crystal & symmetry & functional & result \\
\hline
O1 S4 Sn1 Sr3 & I-43m & r2SCAN & volume 25.3 Å³ per atom \\
CaCuZnMnSe4 & P3m1 & r2SCAN & energy above competing phases 52 meV/atom; states at Fermi level 0.12 per eV per atom \\